Calculated properties

an interstitial N2 molecule in amorphous In-Ga-Zn oxide (In:Ga:Zn = 1:4:1) by r2SCAN (remark: a learned potential made the glass; not checked against measurements; a lower hop is often missed; one hop doesn't show how mobile it is; the sites that gave a value needn't be typical) => standard deviation across sites adjoining voids of the lowest barrier height ΔE‡ for one-step relocation of N2 (net charge 0) 0.72 eV